amorphous Al–O (40 at.% Al and 60 at.% O), B dopant on an Al site, site average by DFT-HSE06 (remark: this method failed its lab check; a learned potential made the glass; often metastable; the carrier often lies away from the defect) => (-1/0) acceptor level above the valence band 5.93 eV, (-1/0) acceptor level below the conduction band -0.47 eV